Calculated properties

Task: estimate the r2SCAN meta-GGA result for PmSe (Fm-3m) (remark: 4f moments left out).
Answer: net magnetic moment 0.0 μB per atom

Task: estimate the r2SCAN meta-GGA result for Al in dilute solid solution in Cr3Si-type trimolybdenum silicide.
Answer: heat of solution of Al on Si's site -1.10 eV, heat of solution of Al on Si's site at saturation -0.01 eV, change of volume by one atom of Al on Si's site 2.2 Å³ and binding energy of Al on Si's site with a vacancy -0.07 eV

Q: What does r2SCAN+rVV10 give for La$_{3}$O$_{3}$Se (#12) (remark: the magnetic order is undecided)?
A: The net magnetic moment is 0.1 μB per atom.

Task: estimate the HSE06 hybrid DFT result for As2Te2Se (C2/m).
Answer: calculated least direct gap 1.06 eV and calculated band gap with spin-orbit coupling 0.91 eV
In the lab, As2Te2Se (amorphous) shows an optical gap of 0.83 eV (298 K, glass; edge at 15% transmission, 0.178 cm thick (absorption about 8 cm-1), optical transmission).

Q: What does r2SCAN meta-GGA give for the (001) surface of Sc5ZrN4 (C2/m)?
A: The surface energy is 1.8 J/m².

Q: What does r2SCAN meta-GGA give for Y3Cu2Ga9 (Immm)?
A: The density is 6.81 g/cm³, the energy above competing phases is 18 meV/atom, the cohesive energy is 3.80 eV/atom and the states at Fermi level is 0.37 per eV per atom.

Task: estimate the r2SCAN meta-GGA result for SrAu4Cd2 (I4/mmm).
Answer: surface energy of the lowest termination of the easiest face 0.68 J/m² and work function of the lowest termination of the easiest face 4.39 eV

Task: estimate the r2SCAN meta-GGA result for the Cu$_{2}$MgIn$_{2}$S$_{5}$(71$\bar{2}$) surface (#8).
Answer: surface energy 0.6 J/m²